| Compound | Symmetry | Case | Method | Remark | Result |
|---|---|---|---|---|---|
| trigonal CoNiCu | P3m1, No. 156 | - | DFT (PBEsol) | - | magnetization M 0.71 μB/atom |
| rhombohedral ordered InTe$_{0.5}$Se$_{0.5}$ | R3m, No. 160 | biaxially strained by -4.5% in the (0001) plane | PET-OMAD-S+D3(BJ) (machine-learned potential) | - | energy relative to the unstrained structure 29.24 meV per atom; mean in-plane stress σ$_{∥}$ (positive = tensile) -3.735 GPa |
| zirconium disulfide | - | two-dimensional structure, uniaxial ε = -1.5% along the shortest lattice translation | WC | - | IP 6.29 eV |
| zinc-blende Si$_{0.5}$Ge$_{0.5}$ | - | biaxially strained by -1.6% in the (110) plane | Tersoff (force field) | - | lowest zone-centre optic mode frequency (negative when imaginary) 451.6 cm^-1 |
| trigonal YScAl$_{2}$O$_{6}$ | P$\bar{3}$m1, No. 164 | - | SevenNet-0+D3(BJ) (machine-learned potential) | - | lowest zone-centre optic mode frequency (negative when imaginary) 121.9 cm^-1 |
| cubic InAlO$_{3}$ | Pm$\bar{3}$m, No. 221 | - | DFT (PBE) | - | density of states within about 0.2 eV of the Fermi energy 0.259 states/eV per atom; Hill-averaged shear modulus G$_{H}$ 83.73 GPa; Young's modulus (Voigt–Reuss–Hill average) 217.6 GPa; C11 269.7 GPa; C12 135.9 GPa; C44 97.29 GPa |
| WMo3Se8 | Pmm2 | +2.4% shear strain between [100] and [010] | GFN1-xTB (tight binding) | doubtful | average electron effective mass 1.11 m0 |
| tetragonal Tb$_{5}$Ni$_{2}$Sb | I4/mcm, No. 140 | - | DFT (PBE) | - | volume per atom 24.6 A^3/atom |